Simulation summary

SnPd5Ti6 (space group Cmmm); r2SCAN; net moment: 0.00 μB per atom
La8As3PTe4 (space group R-3m); r²SCAN+rVV10; volume: 31.2 Å³ per atom